Computed values

| Crystal | Space group | Functional | Net moment [μB/atom] |
|---|---|---|---|
| Ta3Fe7CoSn | R3m | DFT (PBEsol) | 0.89 |
| InSnCrF6 | P3 | HSE06 hybrid DFT | 0.33 |